Simulation summary

| Formula | System | Functional | Remark | ¹⁷O quadrupolar coupling constant C_Q [MHz] |
|---|---|---|---|---|
| amorphous oxide of Ga and Zn in the atomic ratio 1:1 | O atom (bonded to 3 Ga; 2.93 Å from the defect) at an O vacancy holding one H (charge +1; as H on metal; the missing O was bonded to 2 Ga and 2 Zn; nearest metals Ga at 1.8 Å, Zn at 2.0 Å, Ga at 2.5 Å, Zn at 2.7 Å and Zn at 2.9 Å) | HSE06 on r2SCAN geometries | such values missed their lab check; a learned potential made the glass | 5.50 |